First-principles data

Within DFT (r2SCAN), Y3O2N (Pnma) is found to have a reflectance at 450 nm of 64 %, a reflectance at 550 nm of 85 %, a reflectance at 633 nm of 90 % and a reflectance at 650 nm of 91 %. Mg₃₀CoAlO₃₂ (P4/mmm) was studied in r2SCAN+U, where its volume magnetization μ_0M equals 0.039 T. Within DFT (r2SCAN), Cu₇Ag (Cmmm) is found to have a reflectance at 450 nm of 57 %, a reflectance at 550 nm of 66 %, a reflectance at 633 nm of 72 % and a reflectance at 650 nm of 74 %. Sr2Au3In6 (P-62m) was studied in DFT (r2SCAN), where its DOS at the Fermi level (SOC included) equals 0.34 per eV per atom. Rb₂MnSiS₄ (Fddd) was studied in r2SCAN+rVV10, where its average partial charge on rubidium by Bader partitioning equals 0.84 e, its average partial charge on manganese by Bader partitioning equals 1.17 e, its average partial charge on silicon by Bader partitioning equals 2.67 e and its average partial charge on sulfur by Bader partitioning equals -1.38 e. Sr₂Au₆GaSn (Pmmn) was studied in DFT (r2SCAN), where its Au–Ga nearest-neighbor distance equals 2.54 angstrom, its Au–Sn nearest-neighbor distance equals 2.70 angstrom and its Sr–Au nearest-neighbor distance equals 3.26 angstrom. Sr₃PbSe₄ (Pmmm) was studied in r2SCAN shifted to the HSE06 gap+SOC, where its refractive index for 589 nm light polarised parallel to the a-axis equals 2.82, its refractive index at 589 nm for light polarized along b equals 4.21 and its refractive index at 589 nm for light polarized along c equals 2.77. La3PdAu2 (Cmmm) was studied in DFT (r2SCAN), where its spectral extent of optical hyperbolicity equals 0.00 eV and its mean ε2 over 800–2500 nm (interband only, no Drude term) equals 19.